| compound | case | theory | remark | result |
|---|---|---|---|---|
| a free-standing (110) film of 8 cation layers cut from polar orthorhombic (Pca21) Hf0.5Zr0.5O2 | polar axis c, Hf and Zr in alternate planes, in-plane lattice relaxed, with areas as cut, bare | r²SCAN on r²SCAN+rVV10 geometries | not checked against measurements | surface energy σ (mean of both faces) 1.70 J/m²; E − E(bulk monoclinic P21/c) 543.4 meV per cation; E_rel of the parent crystal (reference: bulk monoclinic P21/c) 55.3 meV per cation; unsigned vacuum potential jump ΔV_vac between opposite faces 0.00 eV |
| unsupported 8-cation-layer HfO₂ (110) slab cleaved from the monoclinic P21/c phase | after in-plane lattice relaxation, areas referred to the as-cut slab, bare surfaces | r²SCAN on r²SCAN+rVV10 geometries | not checked against measurements | surface energy σ (mean of both faces) 1.62 J/m²; E − E(bulk monoclinic P21/c) 479.9 meV per cation; unsigned vacuum potential jump ΔV_vac between opposite faces 0.01 eV |
| unsupported 6-cation-layer ZrO₂ (010) slab cleaved from the monoclinic P21/c phase | with 2 adsorbed NH₃ per face in a 27 Å² surface unit cell | LDA on r²SCAN+rVV10 geometries | not checked against measurements | surface energy σ (mean of both faces, relative to the crystal and free NH3 at 0 K) 0.33 J/m²; relative energy (references: bulk monoclinic P21/c and free NH₃, 0 K) 90.9 meV per cation; energy of adsorption on the initially bare film, per NH₃ (negative when energetically favoured) -1.049 eV |